transition-state theory on PBEsol with r²SCAN+rVV10's prefactor run on single Cu adatom on the Al(111) surface whose outermost layer is one-quarter Ga (remark: not checked against measurements; the adatom is metastable, as it's lower once it enters or rearranges the surface; the added element's arrangement is assumed) finished: rate per path of hopping in the easiest direction (25 °C) = 8.1e+10 s⁻¹